Simulation summary

Calculations on the reaction O-SiH2(NEt2)* + OH → O-SiH(NEt2)(OH)* + H (ligand's substitution by a radical; following O-H* + SiH2(NEt2)2 → O-SiH2(NEt2)* + HNEt2; the grafted Si is bonded to one O of the surface) on low-cristobalite SiO2(101) with 4.9 single silanol groups per square nanometre (1.63 nm² surface cell) with r2SCAN+rVV10 (remark: not checked against measurements; an electron probably moves on adsorption; the surface has already gained unpaired spins) yield an adsorption energy before reaction (negative if bound) of -2.31 eV.